Calculated properties

Crystal; Symmetry; lab value; Theory; Formation energy [eV/atom]
delafossite silver indium oxide; R-3m; -; r2SCAN meta-GGA; -1.2
monoclinic rhodium monosilicide (RhSi); P21/c; RhSi (P213): formation enthalpy -122.17 kJ/mol, or -0.63312 eV/atom; revPBE+D3; -1.0
olivine lithium manganese(II) phosphate; -; -; DFT (PBEsol); -2.1
Mn5Si3-type Y5Si3; -; -; r2SCAN+D3; -0.8
cubic Fe4PrP12; Im-3; -; vdW-DF2; -0.4
orthorhombic barium sulphate (BaSO4); Pnma; formation enthalpy -1465 kJ/mol (298.15 K); DFT (PBEsol); -2.4
zinc-blende copper monoiodide; -; formation enthalpy -68.2 kJ/mol (298 K); r2SCAN meta-GGA; -0.2
rock-salt caesium fluoride; -; formation enthalpy -132 kcal/mol (298 K); RPBE; -2.5